formula	method	calculated direct band gap [eV]	experiment
chalcopyrite copper indium diselenide	mBJ	0.424	band gap 1.02 eV (chalcopyrite)